Computed values

Formula & Symmetry & Functional & Bulk modulus [GPa] \\
\hline
As2 Co2 Th1 & P4/nmm & MACE-MPA-0 (machine-learned potential) & 151 \\
B3 C1 Ta8 & P422 & DFT (PBEsol) & 271 \\